Computed values

We ran DFT-PBEsol on the point defect Sn_Si⁰ (site 9 of 9) in tin silicide (SnSi₉) (Cm, No. 8) (30-atom host supercell, Si-rich regime) and found that its formation energy is -0.25 eV.
We ran PET-OMat-S (machine-learned potential) on the point defect V_N⁰ in cubic zirconium mononitride (32-atom host supercell, N-rich regime) and found that its formation energy is 3.33 eV.
When a neutral Te vacancy (next to 1 Cd and 3 Hg) in CdHg2Te3 (P3m1) (24-atom cell, from the pure elements) is calculated with DFT-PBEsol, the formation energy is 1.45 eV.
We ran DFT-PBEsol on the point defect Al_Ga⁰ (site 1 of 3) in gallium aluminum nitride (Ga₃AlN₄) (Pm, No. 6) (pure-element reservoirs, 32-atom supercell) and found that its formation energy is -1.75 eV.
We ran PBE+D3(BJ) on a neutral S vacancy in 2H-MoS2 (P63/mmc) (under +1.5% of biaxial strain in the (0001) plane, 24-atom cell, S-rich) and found that its formation energy is 3.47 eV.
We ran DFT-PBE on the point defect V_N⁰ in sinoite (disilicon dinitride oxide) (pure-element reservoirs, 30-atom supercell) (remark: doubtful: it includes the strain energy of another functional's geometry) and found that its formation energy is 5.40 eV.
When a neutral N vacancy in Th2N2Se (I4/mmm) (25-atom cell, from the pure elements) is calculated with MACE-MPA-0+D3(BJ) (machine-learned potential), the formation energy is 3.52 eV.
When the point defect Cᵢ⁰ in rocksalt indium(III) nitride (32-atom host supercell, N-rich regime) is calculated with PET-OMAD-S (machine-learned potential), the formation energy is 3.72 eV.